Calculated properties

AM05 gives ordered Ga₀.₅Al₀.₅Sb (Cm, monoclinic) (biaxially strained by -1% in the (001) plane) a density of states within about 0.2 eV of the Fermi energy of 0.386 states/eV per atom, a strain energy per atom of 1.649 meV per atom and an average in-plane stress (σxx + σyy)/2 (tensile > 0) of -1.210 GPa. DFT-PBEsol predicts that Bi2TiAlO6 (Fm-3m) (remark: doubtful) has a density of states within about 0.2 eV of the Fermi energy of 0.317 states/eV per atom. MS2 gives Tc2Al (I4/mmm) a density of states within about 0.2 eV of the Fermi energy of 0.566 states/eV per atom and a mean Fermi speed of 4.173 10⁵ m/s. DFT-PBEsol predicts that hexagonal nickel monoselenide (under an applied pressure of 5 GPa) has a density of states within about 0.2 eV of the Fermi energy of 0.603 states/eV per atom and a mean Fermi speed of 4.327 10⁵ m/s. DFT-PBE gives VPF (Cmmm, orthorhombic) (remark: not the ground state) a density of states within about 0.2 eV of the Fermi energy of 0.545 states/eV per atom, a spin polarization P close to the Fermi level of 61.58 % and a highest spin magnetic moment among all atomic sites of 1.622 Bohr magnetons. vdW-DF-cx predicts that TiNb₄C₂N₃ (R-3m, rhombohedral) (under an applied pressure of 5 GPa) has a density of states within about 0.2 eV of the Fermi energy of 0.382 states/eV per atom. DFT-r2SCAN gives Pd₃NiGe₄ (Pm, monoclinic) (under an applied pressure of 5 GPa) a density of states within about 0.2 eV of the Fermi energy of 0.248 states/eV per atom. DFT-PBE gives CdH₂ (Fm-3m, cubic) a density of states within about 0.2 eV of the Fermi energy of 0.293 states/eV per atom and a mean Fermi speed of 5.500 10⁵ m/s. DFT-PBE gives Ga₂NAs (R3m, rhombohedral) (uniaxial ε_[1-100] = +1.5%, ε⊥ = 0) a density of states within about 0.2 eV of the Fermi energy of 0.138 states/eV per atom, a strain energy per atom of 1.650 meV per atom and an applied uniaxial stress (σ > 0 for tension) of 1.925 GPa. PBEsol+D3 gives Ba₂LiSbO₄ (P4/mmm, tetragonal) a density of states within about 0.2 eV of the Fermi energy of 0.432 states/eV per atom. DFT-PBEsol gives CaGa₂ (P6₃/mmc, hexagonal) (biaxially strained by +2% in the (0001) plane) a density of states within about 0.2 eV of the Fermi energy of 0.141 states/eV per atom, a strain energy per atom of 6.709 meV per atom and an average in-plane stress (σxx + σyy)/2 (tensile > 0) of 2.583 GPa. DFT-PBEsol predicts that TaTi₃Si₂Ge₂ (Pmmm, orthorhombic) has a density of states within about 0.2 eV of the Fermi energy of 0.621 states/eV per atom. DFT (LDA) gives YMn₂Sb₂ (P-3m1, trigonal) (under an applied pressure of 6 GPa) a density of states within about 0.2 eV of the Fermi energy of 0.694 states/eV per atom and a highest spin magnetic moment among all atomic sites of 3.283 Bohr magnetons. GFN1-xTB (tight binding) gives a sheet of Zr2TaNbS4Se4 (-0.75% biaxial strain in its plane) a density of states within about 0.2 eV of the Fermi energy of 1.004 states/eV per atom, a strain energy per atom of 0.488 meV per atom and an average in-plane stress (tensile positive) of -0.393 N/m. DFT-PBEsol predicts that IrCuAl3 (P3m1) has a density of states within about 0.2 eV of the Fermi energy of 0.204 states/eV per atom. DFT (LDA) gives an isolated sheet of ZrSnSe₄ (ε_biax = -0.8% in plane) a density of states within about 0.2 eV of the Fermi energy of 0.200 states/eV per atom, a strain energy per atom of 1.340 meV per atom and an average in-plane stress (tensile positive) of -0.629 N/m. r2SCAN+D3(BJ) gives AlBNSb (R3m, rhombohedral) (fixed AlBNAs cell) a density of states within about 0.2 eV of the Fermi energy of 0.120 states/eV per atom. DFT-r2SCAN gives Bi₂RuFeO₆ (R3, rhombohedral) (-3% uniaxial deformation along [0001]) a density of states within about 0.2 eV of the Fermi energy of 0.490 states/eV per atom, a spin polarization P close to the Fermi level of 58.76 % and a highest spin magnetic moment among all atomic sites of 3.969 Bohr magnetons. DFT-PBEsol predicts that Ag₃Al₅ (Amm2, orthorhombic) (uniaxial ε_[001] = +2.25%, ε⊥ = 0) has a density of states within about 0.2 eV of the Fermi energy of 0.348 states/eV per atom and an applied uniaxial stress (σ > 0 for tension) of 2.669 GPa. DFT-PBEsol gives La₃Tl (Pm-3m, cubic) a density of states within about 0.2 eV of the Fermi energy of 1.332 states/eV per atom and a mean Fermi speed of 2.944 10⁵ m/s. DFT-PBE gives ordered Sn₀.₃₇₅Si₀.₆₂₅ (P3m1, trigonal) a density of states within about 0.2 eV of the Fermi energy of 0.228 states/eV per atom. PW91 predicts that ordered W₀.₅Mo₀.₅C (Pmm2, orthorhombic) has a density of states within about 0.2 eV of the Fermi energy of 0.188 states/eV per atom and a mean Fermi speed of 4.990 10⁵ m/s. DFT-PBE predicts that MAX-phase chromium aluminium carbide (under an applied pressure of 3 GPa) has a density of states within about 0.2 eV of the Fermi energy of 0.838 states/eV per atom. LDA (VWN) predicts that cobalt monoaluminide (CoAl) (C2/m, monoclinic) (treated as non-magnetic) has a density of states within about 0.2 eV of the Fermi energy of 0.820 states/eV per atom. DFT-PBE predicts that Mg₃O₂Se (P-3m1, trigonal) (fixed Mg₃O₂S cell) has a density of states within about 0.2 eV of the Fermi energy of 0.064 states/eV per atom. DFT-PBE gives orthorhombic nickel monogermanide (Pnma, orthorhombic) (applied [100]–[010] shear of +4.5%) a density of states within about 0.2 eV of the Fermi energy of 0.330 states/eV per atom, a strain energy per atom of 9.033 meV per atom and a shear stress σs of 4.665 GPa. DFT-PBE predicts that ZrMoN₂ (P-6m2, hexagonal) has a density of states within about 0.2 eV of the Fermi energy of 0.522 states/eV per atom and a mean Fermi speed of 2.465 10⁵ m/s. DFT-PBE gives lithium nickel dioxide (LiNiO₂) (P4/mmm, tetragonal) (biaxially strained by +1.5% in the (110) plane) a density of states within about 0.2 eV of the Fermi energy of 0.719 states/eV per atom, a mean Fermi speed of 3.407 10⁵ m/s, a spin polarization P close to the Fermi level of -7.70 %, a highest spin magnetic moment among all atomic sites of 0.100 Bohr magnetons and a strain energy per atom of 3.488 meV per atom. DFT-PBEsol predicts that Ge₇C (Amm2, orthorhombic) has a density of states within about 0.2 eV of the Fermi energy of 0.136 states/eV per atom. SCAN predicts that ThCr2Si2-type BaRu2As2 (I4/mmm) (-2.25% biaxial strain in the (001) plane) has a density of states within about 0.2 eV of the Fermi energy of 0.382 states/eV per atom, a strain energy per atom of 12.78 meV per atom and an average in-plane stress (σxx + σyy)/2 (tensile > 0) of -4.030 GPa. DFT-r2SCAN predicts that rock salt copper monoxide has a density of states within about 0.2 eV of the Fermi energy of 0.734 states/eV per atom and a mean Fermi speed of 4.631 10⁵ m/s. DFT-r2SCAN gives Ni3Cd2Ga (P4/mmm) a density of states within about 0.2 eV of the Fermi energy of 0.501 states/eV per atom.